Simulation summary

## Pd2AuBi4(10-11) surface (R-3m, rhombohedral), 11.8 Å film
r2SCAN+SOC results
calculated E_g: 0.0 eV

## YAgSe2(001) surface (P212121, orthorhombic), 20.4 Å film
HSE06 results
calculated E_g: 2.1 eV

## CaAu2Si2 (Fmmm, orthorhombic)
r2SCAN results
calculated E_g: 0.0 eV

## Sn4P5N3 (R3, rhombohedral)
SG4 results
calculated E_g: 0.0 eV

## Y2GaTe(001) surface (Cmcm, orthorhombic), 4.1 Å film
HSE06 results
calculated E_g: 0.0 eV

## La3Bi2Se, (10-10) film, about 12 Å thick (on the ordered crystal's own axes), with As for the outermost Bi
HSE06 results
calculated E_g: 0.0 eV

## Y2Co3Ge(10-10) surface (P63/mmc, hexagonal), 9.0 Å film
HSE12s results
calculated E_g: 0.0 eV

## La4ZnAl2(10-11) surface (R-3m, rhombohedral), 13.4 Å film
HSE06 results
calculated E_g: 0.0 eV

## Mg2NbIr(110) surface (F-43m, cubic), 4.5 Å film
r2SCAN results
calculated E_g: 0.0 eV

## SrAl, (10-10)-oriented film, about 12 Å thick
HSE06 results
calculated E_g: 0.0 eV

## Cs2CaCl2I2(100) surface (I4/mmm, tetragonal), 8.1 Å film
PBEsol results
calculated E_g: 3.6 eV

## η-AuSn4 (Ccce), (010) surface, 5.9 Å film
r2SCAN results
calculated E_g: 0.0 eV

## Cd2SeTe (Cm)
r2SCAN results
calculated E_g: 0.6 eV

## Y4CS2 (Cmmm, orthorhombic)
r2SCAN results
calculated E_g: 0.0 eV

## β-RbCuC2(110) surface, 12.6 Å film
optB88-vdW results
calculated E_g: 1.9 eV

## Y6CoCu5(001) surface (Immm, orthorhombic), 7.2 Å film
HSE06 results
calculated E_g: 0.0 eV